Calculated properties

CsSc3S5 (P2_1/m)
functional: r²SCAN+rVV10
calculated density: 3.35 g/cm³
energy above the convex hull of competing phases: -20 meV per atom
cohesive energy E_c: 5.38 eV/atom